Q: What does HSE06 give for a Pd atom occupying a Ru lattice site (Pd<sub>Ru</sub>) in NbRuCu<sub>4</sub> (space group F-43m, cubic) (25% Pd doping)?
A: The density of states within about 0.4 eV of the Fermi level is 0.383 states/eV per atom.

Task: estimate the HISS result for a Li atom occupying a Pd lattice site (Li<sub>Pd</sub>) (8-fold site) in Sr<sub>2</sub>CaPd<sub>3</sub>Sb<sub>4</sub> (space group C222, orthorhombic) (substituted fraction x = 1/9).
Answer: density of states within about 0.4 eV of the Fermi level 0.336 states/eV per atom

Task: estimate the r2SCAN+SOC result for a Zr atom occupying a W lattice site (Zr<sub>W</sub>) in W<sub>2</sub>Rh<sub>9</sub>Ga (space group P4/mmm, tetragonal) (substituted fraction x = 1/8).
Answer: density of states within about 0.4 eV of the Fermi level 0.672 states/eV per atom

Task: estimate the r²SCAN result for Ti5Si3 (space group P63/mcm).
Answer: density of states within about 0.4 eV of the Fermi level 0.637 states/eV per atom